* Ni1 Pt8 Ru2 [C2/m]: r2SCAN meta-GGA Ru NQCC (absolute value) 4.35 MHz, maximum ruthenium nuclear quadrupole resonance (NQR) frequency 1.20 MHz